1. amorphous SiO₂ surface with an OH density of 4.1 nm⁻², reaction [C4H9O3P]H* + HfCl4 → [C4H9O3P]HfCl3* + HCl at a full inhibitor layer of butylphosphonic acid (bound by BuPO3H2 + OH* → PC4H10O3* + H2O; 3.4 per nm²), supercell area 1.45 nm², p_gas = 10 Pa: transition-state theory on ωB97M-V//r2SCAN+rVV10 (remark: not checked against measurements; a chelated product may be lower; an unconfirmed saddle; one patch of a glass that a learned potential made; the separated products may be too high; the slab has a lower form; with estimated vibrations) log10 of the net rate per site in s⁻¹ at 150 °C, ignoring competing reactions 1.4, log10 of the net rate per site in s⁻¹ at 250 °C, ignoring competing reactions 3.6, log10 of the net rate per site in s⁻¹ at 350 °C, ignoring competing reactions 4.0